DFT results

BaCaHf2O6 (Imm2); RPBE; mean electron effective mass: 0.84 m_e
GaAl2B2N5 (R3m); revPBE; mean electron effective mass: 0.41 m_e